DFT results

HgCdO2 (C2/m) by r2SCAN+D4 → magnetic moment 0.00 Bohr magnetons per atom
ZrRuGe (P-62m, no. 189) by DFT-r2SCAN → magnetic moment 0.00 Bohr magnetons per atom